Computed values

We ran DD-RSH-CAM on interstitial Cu in Bi3SbTe6 [R-3m] (an ordered alloy) and found that its minimum Cu–Te interatomic distance in charge state +1 is 2.61 Å.